First-principles data

| Crystal | Space group | Case | Method | Result |
|---|---|---|---|---|
| tetragonal zircon bismuth orthovanadate | I41/amd | (100) surface plane, film thickness 7.3 Å | DFT-PBEsol | surface energy 0.33 J/m² |
| trigonal hafnium digermanide (HfGe2) | P3212 | scandium substituting for hafnium (Sc(Hf)), sublattice concentration 1/9 | PET-OMAD-S (machine-learned potential) | substitution energy 0.07 eV |
| defect chalcopyrite manganese gallium selenide | - | germanium substituting for gallium (Ge(Ga)) (site 2 of 2), 25% Ge-doped | DFT (r2SCAN) | net spin moment of the cell 9.083 μB; largest spin moment on one atom 4.364 μB |
| orthorhombic BrCs4F2H | Pmmm | - | DFT (LDA) | computed band gap 3.08 eV |